Ge, nitrogen at a substitutional site neighboring aluminum at a substitutional site by hybrid DFT (HSE06) → charge-state transition level (0/2-) referenced to the VBM 0.53 eV, charge-state transition level (0/2-) under the CBM 0.21 eV
trigonal SrRhTeO₆ in P312, No. 149, (101̄0) surface plane, a half-occupied layer of SrO₂ termination above Rh, from the bulk band edges by hybrid DFT (HSE06) → E_vac − E_VBM 6.19 eV
Ca₀.₂₅Ni₀.₇₅Nb₂O₆ in Pbcn, No. 60, random substitutional alloy by r2SCAN+U → mixing enthalpy 13.9 meV/atom, mixing enthalpy interaction parameter 0.665 eV per shared site, net magnetic spin moment μ_spin 0.17 μB per atom, calculated density 5.35 g/cm^3, excess volume relative to Vegard's law 0.5 %
Ba2SrSeO6 in Fm-3m, V on Sr's site by hybrid DFT (HSE06) (remark: further charges may be stable) → charge-state transition level (3+/1+) referenced to the VBM 2.88 eV, charge-state transition level (3+/1+) under the CBM 1.68 eV, charge-state transition level (1+/1-) referenced to the VBM 3.10 eV, charge-state transition level (1+/1-) under the CBM 1.46 eV, charge-state transition level (1-/3-) referenced to the VBM 3.12 eV, charge-state transition level (1-/3-) under the CBM 1.45 eV